DFT results

Crystal	System	Method	Remark	Result
splitting of the Si–N linkage of Si(NH2)(OH)2-NH2 (a molecular model of silicon nitride) by a pair of HF molecules in aqueous media	3 further explicit waters, etchant at 1 mol/L, its parts already together, associative path	PBE0-D3(BJ)/SMD//B3LYP-D4	this method missed its lab check; the change with temperature is unreliable; ωB97M-V's Si-N barriers are far below those from measured etch rates	log₁₀(k_TST/s⁻¹) per bond (80 °C, [preassociated etchant] = 1 M) 6.5
aqueous-phase In–O bond scission by HF + H3O⁺ in the In2O3 model cluster In(OH)F(H2O)-OIn(OH)2(H2O)	3 further explicit waters, etchant at 1 mol/L, its parts already together, a path on which the metal first binds the new group	PBE0-D3(BJ)/SMD//B3LYP-D4	this method missed its lab check; the change with temperature is unreliable; a structure keeps a stray imaginary mode; the metal has fewer neighbors than in many solids, so may react far more easily than its film; the metal may hold too few waters; ωB97M-V's barriers on metals are below measured ones; forms with a further bridge, which can be much lower, were left out	log₁₀(k_TST/s⁻¹) per bond (80 °C, [preassociated etchant] = 1 M) 5.0
wet-etch step in which H3PO4 in water breaks the Si-N bond of the SiCN cluster model SiF3-N(CH3)SiH3	3 further explicit waters, etchant at 1 mol/L, associative path	ωB97M-V/C-PCM//B3LYP-D4	this method missed its lab check; the change with temperature is unreliable; rough, as its top isn't a saddle; ωB97M-V's Si-N barriers are far below those from measured etch rates	common logarithm of the transition-state theory (TST) rate per bond per second in 1 molar etchant at 80 °C 5.4; common logarithm of the transition-state theory (TST) rate per bond per second in 1 molar etchant at 160 °C 5.1
aqueous scission of the Si-Si bond in SiH-Si by HF2⁻ together with NH4⁺ at the corner of a 10-atom silicon cage terminated with H, a cluster model of Si (111)	3 further explicit waters, etchant at 1 mol/L, its parts already together, associative path	PBE0-D3(BJ)/SMD//B3LYP-D4	this method missed its lab check; the change with temperature is unreliable; rough, as its top isn't a saddle	log₁₀(k_TST/s⁻¹) per bond (80 °C, [preassociated etchant] = 1 M) -7.1
the aqueous oxidation of the Si-Si bond of SiH2(NH2)-SiH3 (a cluster model of silicon-rich nitride) by HO2⁻	3 further explicit waters, etchant at 1 mol/L, multistep oxidation	ωB97M-V/C-PCM//B3LYP-D4	this method missed its lab check; the change with temperature is unreliable; probably overstates the barrier, as another protonated group would leave first	common logarithm of the transition-state theory (TST) rate per bond per second in 1 molar etchant at 80 °C 5.9
aqueous-phase Si–O bond scission by H3PO4 + H3O⁺ in the SiO2 model cluster Si(OH)2F-OSiH3	3 further explicit waters, etchant at 1 mol/L, its parts already together, associative path	ωB97M-V/C-PCM//B3LYP-D4	this method missed its lab check; the change with temperature is unreliable	log₁₀(k_TST/s⁻¹) per bond (80 °C, [preassociated etchant] = 1 M) -0.8; log₁₀(k_TST/s⁻¹) per bond (160 °C, [preassociated etchant] = 1 M) -0.4
wet-etch step in which HCl in water breaks the In-N bond of the InN cluster model InCl2(H2O)-NHIn(OH)2(H2O)	3 further explicit waters, etchant at 1 mol/L, its parts already together, a path on which the metal first binds the new group	LC-ωPBE-D3(BJ)/SMD//B3LYP-D4	this method missed its lab check; the change with temperature is unreliable; the metal has fewer neighbors than in many solids, so may react far more easily than its film; the metal may hold too few waters; ωB97M-V's barriers on metals are below measured ones; forms with a further bridge, which can be much lower, were left out	log₁₀(k_TST/s⁻¹) per bond (80 °C, [preassociated etchant] = 1 M) 2.8
wet-etch step in which HBr in water breaks the Al-As bond of the AlAs cluster model Al(OH)2(H2O)-AsH2	3 further explicit waters, etchant at 1 mol/L, its parts already together, direct path with no adduct	LC-ωPBE-D3(BJ)/SMD//B3LYP-D4	this method missed its lab check; the change with temperature is unreliable; the metal has fewer neighbors than in many solids, so may react far more easily than its film; the metal may hold too few waters; ωB97M-V's barriers on metals are below measured ones	log₁₀(k_TST/s⁻¹) per bond (80 °C, [preassociated etchant] = 1 M) 6.9
the aqueous cleavage of the Y-O bond of Y(OH)F(H2O)-OY(OH)2(H2O) (a cluster model of Y2O3) by F⁻	3 further explicit waters, etchant at 1 mol/L, a path on which the metal first binds the new group	r2SCAN-D4/SMD//B3LYP-D4	this method missed its lab check; the change with temperature is unreliable; rough, as its top isn't a saddle; the metal has fewer neighbors than in many solids, so may react far more easily than its film; the metal may hold too few waters; ωB97M-V's barriers on metals are below measured ones; forms with a further bridge, which can be much lower, were left out	common logarithm of the transition-state theory (TST) rate per bond per second in 1 molar etchant at 80 °C 8.3
Si–Ge bond cleavage in Si(SiH3)2(OH)-GeH3 (a cluster model of SiGe) by HF2⁻ in aqueous solution	3 further explicit waters, etchant at 1 mol/L, associative path	ωB97M-V/C-PCM//B3LYP-D4	this method missed its lab check; the change with temperature is unreliable; ωB97M-V's barriers for Ge and SiGe are far above those from measured etch rates	common logarithm of the transition-state theory (TST) rate per bond per second in 1 molar etchant at 80 °C 4.3
aqueous cleavage of the Si-C bond of SiH-CH2 at a corner of the cage Si4(CH2)6, whose other corners bear H (a cluster model of SiC) by HF	3 further explicit waters, etchant at 1 mol/L, direct path with no adduct	ωB97M-V/C-PCM//B3LYP-D4	this method missed its lab check; the change with temperature is unreliable	common logarithm of the transition-state theory (TST) rate per bond per second in 1 molar etchant at 80 °C -18.4
the aqueous cleavage of the Ta-O bond of TaO(OH)2-OTaO(OH)2 (a cluster model of Ta2O5) by acetic acid	3 further explicit waters, etchant at 1 mol/L, a path on which the metal first binds the new group	r2SCAN-D4/SMD//B3LYP-D4	this method missed its lab check; the change with temperature is unreliable; the metal has fewer neighbors than in many solids, so may react far more easily than its film; the metal may hold too few waters; ωB97M-V's barriers on metals are below measured ones; forms with a further bridge, which can be much lower, were left out	common logarithm of the transition-state theory (TST) rate per bond per second in 1 molar etchant at 80 °C 5.0